First-principles data

gaseous MnI(CO)4 (name: tetracarbonyliodomanganese) was studied in G0W0@ωB97X-D3(BJ)//ωB97X-D3(BJ) (remark: not checked against measurements), where its binding energy of occupied level 1 (counted from the highest, with levels of like energy grouped) equals 8.6 eV, its binding energy of occupied level 2 (counted from the highest, with levels of like energy grouped) equals 9.1 eV, its binding energy of occupied level 3 (counted from the highest, with levels of like energy grouped) equals 9.1 eV, its binding energy of occupied level 4 (counted from the highest, with levels of like energy grouped) equals 9.5 eV, its binding energy of occupied level 5 (counted from the highest, with levels of like energy grouped) equals 9.9 eV and its binding energy of occupied level 6 (counted from the highest, with levels of like energy grouped) equals 10.4 eV.
Within r²SCAN on r²SCAN+rVV10 geometries, a surface O atom (bonded to Hf, and to Si of the adsorbate; accepting an H bond from O; 0.3 Å below the adsorbate-free surface's top heavy atom) beside the adsorbed product of the step O-H* + SiH(NMe2)3 → O-SiH(NMe2)2* + HNMe2 on hydroxylated monoclinic HfO2(-111), with 2.3 terminal OH, 2.3 bridging OH and 2.3 H2O per nm² (coverage 0.76 per nm²) (remark: the product may have lower forms) is found to have a Bader charge of O (ground state) of -1.51 e and a Bader charge of O (with the core hole, counting its charge) of -0.88 e.
Within RPBE//r²SCAN+rVV10, the reaction SiH(NMe2)3 → SiH(NMe2)2* + NMe2* (dissociative adsorption) on bare p(2×2)-reconstructed Si(100) with tilted dimers (calculated in a cell of 1.18 square nanometers) (remark: not checked against measurements; other bonds change too) is found to have a reaction energy (from the separated reactants to the product) of -1.09 eV.
Within PBEsol, the band of the bend of OH bonded to three La (the highest in wavenumber of 4 such; one mode per cell) at the reacting site before the step O-H* + HfCl4 → O-HfCl3* + HCl on hydroxylated hexagonal La2O3(0001) with 10.0 × 10¹⁴ OH per cm² (cell covering 1.2 square nanometres) (remark: not checked against measurements; one of several forms of this termination) is found to have an infrared intensity (per cell, field normal to the surface) of 0.6 km/mol.
Within G0W0@ωB97X-D3(BJ)//ωB97X-D3(BJ), gaseous ScMe2 (name: dimethylscandium) (remark: not checked against measurements) is found to have a binding energy of occupied level 1 (counted from the highest, with levels of like energy grouped) of 6.1 eV, a binding energy of occupied level 2 (counted from the highest, with levels of like energy grouped) of 8.7 eV, a binding energy of occupied level 3 (counted from the highest, with levels of like energy grouped) of 9.4 eV, a binding energy of occupied level 4 (counted from the highest, with levels of like energy grouped) of 13.2 eV, a binding energy of occupied level 5 (counted from the highest, with levels of like energy grouped) of 21.0 eV and a binding energy of occupied level 6 (counted from the highest, with levels of like energy grouped) of 37.8 eV.
Within PBEsol, the band of the skeletal bend at CH bonded to two C and Hf (mixed with the skeletal bend at Hf bonded to five C, N and two O; bend of CH bonded to two C and Hf; 2 modes per cell) at the reacting site before the step O-H* + (O)2Hf(C5H5)(NMe2)* → (O)3Hf(C5H5)* + HNMe2 (earlier: HfCp(NMe2)3 binds at O-H and loses NMe2 as HNMe2, then the grafted group loses NMe2 as HNMe2 to another O-H) on OH-terminated amorphous SiO2 (4.1 OH nm⁻²) (cell covering 1.5 square nanometres) (remark: not checked against measurements; one small patch, and a learned potential made the glass) is found to have an infrared intensity (per cell, field normal to the surface) of 0.4 km/mol.
Within r²SCAN, Bi on Y's site in cubic Y2O3 (Ia-3) (in its lowest form at each charge) (remark: not checked against measurements) is found to have a lowest principal value of the elastic dipole (positive if it expands the crystal) (charge -2, Fermi level at the valence band top) of 13.6 eV, a middle principal value of the elastic dipole (positive if it expands the crystal) (charge -2, Fermi level at the valence band top) of 15.8 eV and a highest principal value of the elastic dipole (positive if it expands the crystal) (charge -2, Fermi level at the valence band top) of 16.8 eV.
A Ga atom (bonded to 4 O at 1.87 to 1.94 Å) in In-Ga-Zn oxide (amorphous, 2:1:3 metal atomic ratio) (no defects, quench #4) was studied in r²SCAN with semicore states (remark: such values missed their lab check; a learned potential made the glass), where its quadrupole coupling C_Q of ⁷¹Ga equals 19.1 MHz.
An In atom (bonded to 5 O; 2.68 Å from the defect) (the lower in shift of 2 such) at interstitial H (charge -1; as a hydroxyl; nearest metals Zn at 2.5 Å, Zn at 2.6 Å, Zn at 2.6 Å, In at 2.7 Å and In at 2.7 Å) in amorphous ternary oxide containing indium and zinc in a mole ratio of 1 to 2 was studied in r²SCAN (remark: not checked against measurements; a learned potential made the glass; it may ionize in a larger cell; metals trap two of the electrons, and in HSE06 such forms are almost never as stable as charge +1; includes a lasting rearrangement of the glass; without the cell's charged background, about 0.2 eV higher per unit of positive charge; with the core hole its sign may differ), where its initial-state In 1s binding-energy shift (relative to its element's mean in the defect-free film) equals 0.15 eV and its initial-state In 1s binding-energy shift (relative to the same atom without the defect) equals 0.08 eV.
gaseous TeOCl2 (name: dichlorooxotellurium) was studied in binary-encounter-Bethe (BEB) theory on G0W0 levels//ωB97X-D3(BJ) (remark: not checked against measurements), where its electron-impact ionization rate coefficient (Maxwellian electrons, kT = 2 eV) equals 2.2e-16 m³/s, its electron-impact ionization rate coefficient (Maxwellian electrons, kT = 3 eV) equals 2.2e-15 m³/s, its electron-impact ionization rate coefficient (Maxwellian electrons, kT = 5 eV) equals 1.6e-14 m³/s and its electron-impact ionization rate coefficient (Maxwellian electrons, kT = 10 eV) equals 8.7e-14 m³/s.
Vacancy-assisted Rh migration in NiSi (Pnma) (solute Rh substituted for Si plus an Si vacancy as the starting pair, whose minimum-energy configuration has Rh on the Ni site, b < a < c) was studied in optB86b-vdW on r²SCAN geometries (remark: the same calculation in r2SCAN missed its lab check; may not be converged with the cell's size; an upper bound), where its activation energy of diffusion at a fixed vacancy concentration equals 0.63 eV.
outward hopping of N atoms at the Ti5Si3(0001) surface with Si/Ti termination (nitrogen overlayer of 4.2 atoms/nm² (2 per cell), most loosely bound atom migrating from its most stable interstitial site in the top 2.15 Å to its most stable adsorption site, others left adsorbed) was studied in RPBE on rescaled rev-vdW-DF2 geometries (remark: not checked against measurements; a whole plane shifted sideways, so it may depend on the slab's size; a lower route may have been missed), where its overall barrier (without zero-point energy) equals 3.05 eV.
Within HSE06, Si on Hf's site next to a vacancy of O in HfZrO4 (Pc) (polar orthorhombic phase, Hf and Zr in alternate (001) planes, charge +1, spin 1/2, on the O site with 2 Hf and 2 Zr at a mean 2.19 Å, about C1 symmetry, nucleus: O with 2 Zr at 2.03 to 2.18 Å and 1 Hf at 2.09 Å, 3.5 Å from the atom with the most spin) (remark: this charge is never the stable one) is found to have an isotropic ¹⁷O hyperfine coupling a of -5.52 MHz, an axial ¹⁷O hyperfine coupling b (A∥ = a + 2b) of -2.55 MHz, a quadrupole coupling eQVzz/h of ¹⁷O of 1.87 MHz, a field-gradient asymmetry η of 0.45, a net spin on the atom (in its Voronoi cell) of 0.031 electrons and a net s spin on the atom (in its PAW sphere) of 0.001 electrons.
Within r²SCAN-D4/SMD//B3LYP-D4, the aqueous cleavage of the Si-O bond of Si(OSi(OH)3)F2-OSi(OH)3 (a cluster model of SiO2) by acid hydrolysis with H3O⁺ (with 3 extra explicit water molecules and 1 M etchant, via an associative route other than the lowest route identified) (remark: this method missed its lab check; probably too high, as the hydronium must stay beside the bond) is found to have a Gibbs energy barrier at 25 °C (largest rise from the reactants or any minimum reached first) of 70.4 kJ/mol.
Within rev-vdW-DF2, the reaction MoCp2Cl2* + Al* → MoCp2Cl* + AlCl* on Mo(110) precovered with 14.3 Al per nm² (1.75 nm² cell) (remark: this method missed its lab check on clean surfaces' barriers; the barrier may be too high, as the path starts above the reactants' lowest state; a lower path, on which other bonds change too, may exist) is found to have an activation barrier from the separately adsorbed reactants of 0.78 eV.
Within HSE06, a missing Al atom next to a C atom occupying a N lattice site (v_{Al}–C_{N}) in AlN (total spin moment of 1 μB in the +1 charge state and 0 μB in the 0 charge state, with a metastable structure in the +1 charge state) (remark: it has rearranged away from the named sites; one charge is never the lowest (negative U); the same atoms are lower as another defect; such barriers missed their lab check, and real ones can be far lower) is found to have a classical capture barrier from the configuration-coordinate curves (electron capture at charge +1) of 1.87 eV, a Marcus capture barrier (electron capture at charge +1) of 2.02 eV and a Marcus capture barrier (hole capture at charge 0) of 0.35 eV.
Within r²SCAN, an In atom (bonded to 6 O; 3.95 Å from the defect) at an O vacancy holding one H (charge +1; as H on metal; the missing O was bonded to 1 In, 1 Ga and 1 Zn; nearest metals Ga at 1.8 Å, Zn at 1.9 Å, In at 2.3 Å, Ga at 3.2 Å and Ga at 3.5 Å) in In-Ga-Zn oxide (amorphous, 3:2:1 metal atomic ratio) (remark: such values missed their lab check, which had only other elements; a learned potential made the glass) is found to have a quadrupole coupling C_Q of ¹¹⁵In of -158 MHz and a field-gradient asymmetry η of 0.84.
Within RPBE//rev-vdW-DF2, IrH(PF3)4* → Ir(PF3)4* + H* on Ir(111) precovered with 5.6 CO/nm² (1.61 nm² of surface per periodic cell) (remark: an adsorbed state may be short-lived; the barrier may be too high, as the path starts above the reactants' lowest state; the reactant is unbound in this method, so this means little) is found to have an activation barrier from the adsorbed reactant of 2.88 eV.
A F interstitial (F_{i}) in 4H-SiC (4H, q = +1) was studied in PBEsol (remark: rough, as an atom is too loosely held to be harmonic), where its stretching force constant between F and C (the nearest C) equals 11.1 eV/Å², its stretching force constant between F and Si (the nearest Si) equals 9.5 eV/Å², its stretching force constant between F and C (the 2nd nearest C) equals 6.2 eV/Å² and its stretching force constant between F and Si (the 2nd to 3rd nearest Si) equals 3.2 eV/Å².
A Ga atom (with a share of the trapped electrons; neighbours O at 1.84, 1.84 and 1.99 Å; nearest metal In at 2.54 Å; 4.52 Å from the defect) at interstitial H (charge -1; as a hydroxyl; nearest metals Ga at 2.5 Å, In at 2.7 Å, Ga at 3.1 Å, In at 3.2 Å and Ga at 3.2 Å) in amorphous ternary oxide containing indium and gallium in a mole ratio of 1 to 2 was studied in r²SCAN (remark: a learned potential made the glass; the structure isn't a minimum in HSE06; metals trap two of the electrons, and in HSE06 such forms are almost never as stable as charge +1; includes a lasting rearrangement of the glass), where its gain of s electrons in the atom's sphere (relative to the same atom without the defect) equals 0.10.
orthorhombic antipolar Hf0.5Zr0.5O2 (space group No. 61, Pbca) containing barium on 3.12% of its cation sites and charge-balancing oxygen vacancies on 1.56% of its O sites (Zr16Hf15BaO63 SQS supercell, one configuration, matched to the polar phase's (001) plane at +3% biaxial strain, own lowest-energy orientation) was studied in r²SCAN (remark: not checked against measurements), where its shortest edge of the pseudocubic cell equals 4.925 Å, its middle edge of the pseudocubic cell equals 5.206 Å and its longest edge of the pseudocubic cell equals 5.447 Å.
A Fe atom occupying a B lattice site (Fe_{B}) in cubic BN (charge -1, spin 2, about D2d symmetry, nucleus: N with 3 B at 1.50 to 1.51 Å and 1 Fe at 1.84 Å, 1.84 Å from the atom with the most spin, mean of 4 alike) was studied in r²SCAN on HSE06 geometries (remark: in a test radical the isotropic part was over 25% off the all-electron value), where its isotropic ¹⁴N hyperfine coupling a equals 1.13 MHz and its axial ¹⁴N hyperfine coupling b (A∥ = a + 2b) equals 1.31 MHz.
Within ωB97M-V//r²SCAN+rVV10, the reaction Ga* + 3 F* + NMe3(g) → Ga vacancy + GaF3(NMe3)(g) at a top Ga atom (originally bonded to 5 F) on GaF3(01-12), fivefold site (simulation cell with a 2.01 nm² cross-section parallel to the surface) (remark: not checked against measurements) is found to have an overall reaction energy per atom removed of 2.58 eV.
The etch step (*N)3SiF + Cl(g) → (*N)2SiClF + *N• (Cl• breaking the Si-N back bond, from the Si side) on amorphous Si3N4 with surface concentrations [F] = 4.3 nm⁻² and [NH] = 4.3 nm⁻² (one Si whose initial neighbour distances are F 1.58, N 1.73, N 1.77, N 1.80 Å, with the 1.80 Å bond the one that breaks, in a 1.16 nm² cell) was studied in r²SCAN+rVV10 (remark: one patch of a glass that a learned potential made; one site of one small amorphous model; the surface is metastable, as it has a lower form), where its zero-point correction to the activation barrier (from the adsorbed state) equals -0.05 eV.